Calculated properties

## amorphous GeSe2, reaction Se-Se + H2S → Se-SH + H-Se of one molecule with one Se-Se bond, at one 2.34 Å bond picked for a low transition state, with the attacked Se bonded to 1 Se and 1 Ge, and the leaving Se to 1 Se and 1 Ge at an angle of 102° to the bond
r2SCAN on r2SCAN+rVV10 geometries results
remark: barely checked against measurements; a learned potential made the glass; other bonds change too; probably about 0.2 eV too low, to judge by coupled cluster on molecules
ΔE‡ (relative to the separated gas molecule and glass): 1.63 eV
barrier to reaction from the molecule's energetically most favourable state beside the bond: 1.54 eV